Formula; Space group; Case; experimental value; Method; Remark; Result
TiO2; Pnma; +1.5% biaxial strain in the (001) plane; unstrained TiO2 (anatase, I41/amd): hole mass = 0.8 m_e (298 K); GFN1-xTB (tight binding); doubtful: it relaxed to a cell whose proportions differ from the given one's by over 8%; "hole eff. mass (directional harmonic avg.) 1.260 m_e; E(ε) − E(0) 1.094 meV atom⁻¹; average in-plane stress (σxx + σyy)/2 (tensile > 0) 0.813 GPa"
Cd2ZnN2; I4/mmm; -; -; PET-MAD-S 1.6 (machine-learned potential); -; E_f 0.29 eV atom⁻¹
wurtzite AlSb; P63mc; -; -; WC; -; lowest ω_opt(Γ) (< 0 if imaginary) 44.15 cm^-1
NaLiFe2F6; Amm2; spins alternating (100) planes; -; PBEsol; -; computed band-gap energy 0.00 eV